First-principles data

Ti3Y2B2 [P2/m] by r2SCAN → density 4.52 g/cm³, energy above competing phases 59 meV/atom, cohesive energy 5.40 eV/atom, states at Fermi level 0.72 per eV per atom
Li2GeIrO6 [P222_1] by r2SCAN → density 6.33 g/cm³, energy above competing phases 42 meV/atom, cohesive energy 4.65 eV/atom
AlPO4 [Pnma] by r2SCAN → density 3.41 g/cm³, energy above competing phases 61 meV/atom, cohesive energy 5.86 eV/atom; vs experiment: AlPO4 (rhombohedral): density 2.56 g/cm³ (298 K)
SnSr4O5 [P2_1/m] by r2SCAN → density 5.29 g/cm³, energy above competing phases 51 meV/atom, cohesive energy 5.12 eV/atom
NiB3 [Fmmm] by r2SCAN → density 4.94 g/cm³, energy above competing phases 226 meV/atom, cohesive energy 5.70 eV/atom, states at Fermi level 0.27 per eV per atom
Ta2RuO7 [C2/c] by r2SCAN+rVV10 → density 8.37 g/cm³, energy above competing phases 41 meV/atom, cohesive energy 6.85 eV/atom
AgI [Fm-3m] by r2SCAN → density 6.78 g/cm³, energy above competing phases 40 meV/atom, cohesive energy 2.33 eV/atom; vs experiment: AgI (phase not stated): density 5.7 g/cm³ (298 K), cohesive energy 109 kcal/mol
NiCdNa4O3 [P4/mmm] by r2SCAN → density 3.88 g/cm³, energy above competing phases 137 meV/atom, cohesive energy 3.15 eV/atom, states at Fermi level 0.20 per eV per atom